Simulation summary

| formula | method | remark | result | measured |
|---|---|---|---|---|
| F-43m GaP(100) on I-42d ZnSnP2(100), fit 3 | hybrid DFT (HSE06) | not checked against measurements | VBO (GaP relative to ZnSnP2) -0.18 eV; CBO (GaP relative to ZnSnP2) 0.32 eV | - |
| Zr2Si/Si (111) metal-semiconductor junction, with interfacial La | r²SCAN with HSE06 band edges | this method failed its lab check | E_c − E_F at the interface 0.29 eV; E_F − E_v at the interface 0.82 eV | - |
| rhombohedral Sb (01-15)/rhombohedral ZnSnO3 (11-20) junction | r²SCAN+rVV10 | this method failed a lab check: work of separation | work of separation per unit area 0.60 J m⁻² | - |
| Ge channel with a Ta0.9Al0.1O2.4 dielectric | dielectric-dependent PBE0 | a learned potential made the glass; this method failed its lab check | computed gate dielectric bandgap 5.746 eV | - |
| rhombohedral Ti5Al2C3 (0001)/orthorhombic BaCu2Se2 (100) | r²SCAN+rVV10 with HSE06 band edges | this method failed a lab check: a barrier's change between two metals on one substrate | E_c − E_F at the interface 0.74 eV; E_F − E_v at the interface 0.95 eV | - |
| tetragonal SrTiN2 (001)/cubic ZnS (100) junction | r²SCAN+rVV10 | - | work of separation per unit area 1.35 J m⁻²; closest atomic contact across the interface 1.95 Å; dipole-induced potential shift at the interface -2.33 eV | - |
| Pnma SrY2O4(001) on Fm-3m Rb2TeCl6(100) | r²SCAN+rVV10 | - | work of separation per unit area 0.41 J m⁻²; closest atomic contact across the interface 2.81 Å; dipole-induced potential shift at the interface 1.32 eV | - |
| GaAs/Si0.0625Ge0.9375 on GaAs(110) | HSE06 with spin–orbit coupling | - | VBO (GaAs relative to Si0.0625Ge0.9375) -0.537 eV; computed bandgap of GaAs 1.304 eV; computed bandgap of Si0.0625Ge0.9375 0.736 eV | - |
| interface between Cu (001) and α-cristobalite-type SiO2 (001) | r²SCAN+rVV10 with HSE06 band edges | - | E_c − E_F at the interface 3.44 eV | Cu on SiO2 (amorphous): Schottky barrier for electrons = 3.8 eV (film, photoresponse) |
| cubic C (111)/orthorhombic GeSe (100) junction | r²SCAN+rVV10 | - | closest atomic contact across the interface 2.04 Å | - |
| Td-MoTe2 contact to single-layer SnS2 | r²SCAN+rVV10 with HSE06 band edges | this method failed a lab check: a barrier's change between two contacts, against spectra | E_c − E_F at the interface 0.268 eV; E_F − E_v at the interface 2.195 eV | - |
| pyrite-type RuTe2 (111)/rhombohedral Al2O3 (0001) | r²SCAN+rVV10 with HSE06 band edges | - | VBO (RuTe2 relative to Al2O3) 0.67 eV; CBO (RuTe2 relative to Al2O3) -6.82 eV | - |
| rhombohedral MoS2 (0001)/tetragonal ScVO4 (101) junction | r²SCAN+rVV10 | - | work of separation per unit area 0.40 J m⁻²; closest atomic contact across the interface 2.95 Å; dipole-induced potential shift at the interface -0.07 eV | - |
| monoclinic Hf2Te (001)/hexagonal Be (10-10) junction | r²SCAN+rVV10 | - | work of separation per unit area 1.87 J m⁻²; closest atomic contact across the interface 2.45 Å; contact potential difference (CPD) -1.15 eV | - |
| junction between Zn0.25Cd0.75S0.75Se0.25 and ZnS0.125Se0.5Te0.375 on a (001) InP substrate | HSE06 with spin–orbit coupling | - | CBO (ZnS0.125Se0.5Te0.375 relative to Zn0.25Cd0.75S0.75Se0.25) 0.587 eV; VBO (Zn0.25Cd0.75S0.75Se0.25 relative to ZnS0.125Se0.5Te0.375) -0.845 eV; computed bandgap of Zn0.25Cd0.75S0.75Se0.25 1.989 eV; computed bandgap of ZnS0.125Se0.5Te0.375 1.731 eV | - |
| 4H-SiC channel with a Mg0.6Ca0.4O dielectric | DFT (r2SCAN) | a learned potential made the glass | volumetric mass density of the gate dielectric 2.867 g/cc; ε_∞ of the gate dielectric 3.074 | - |